First-principles data

| formula | symmetry | theory | shear modulus (Hill average) [GPa] | Young's modulus (Hill average) [GPa] | Poisson's ratio (Hill average) | Vickers hardness (empirical estimate) [GPa] | longitudinal speed of sound in a polycrystal [km/s] | transverse speed of sound in a polycrystal [km/s] |
|---|---|---|---|---|---|---|---|---|
| ordered Ga$_{0.8}$Al$_{0.2}$P$_{0.8}$Sb$_{0.2}$ | Imm2 | GFN1-xTB (tight binding) | 34.71 | 89.04 | 0.283 | 5.241 | 5.380 | 2.961 |